Computed values

formula & space group & method & result \\
\hline
Ba$_{2}$Ru$_{2}$As$_{2}$N & C2/m & r2SCAN meta-GGA & plasma frequency 2.4 eV; Fermi velocity v$_{F}$ (rms) 0.33 ×10⁶ m/s; electronic density of states N(E$_{F}$) for both spin directions 0.45 per eV per atom; electron-phonon coupling parameter λ$_{ep}$ 0.47; transport electron-phonon coupling constant 0.46; energy below which phonons contribute 50% of the transport coupling constant λ$_{tr}$ 16 meV \\
Sr$_{3}$Ga$_{2}$P$_{4}$ & Pnnm & HSE06 + spin-orbit coupling & a-axis electrical conductivity per relaxation time σ/τ of the undoped material at 600 K 1.5e-05 ×10¹⁸ per Ω m s; a-axis electrical conductivity per relaxation time σ/τ of the undoped material at 900 K 0.0014 ×10¹⁸ per Ω m s; relaxation-time-normalized electrical conductivity of the undoped crystal parallel to the b axis at 600 K 2.6e-05 ×10¹⁸ per Ω m s; relaxation-time-normalized electrical conductivity of the undoped crystal parallel to the b axis at 900 K 0.0019 ×10¹⁸ per Ω m s; undoped electrical conductivity over relaxation time along the c axis at 600 K 0.00016 ×10¹⁸ per Ω m s; undoped electrical conductivity over relaxation time along the c axis at 900 K 0.014 ×10¹⁸ per Ω m s \\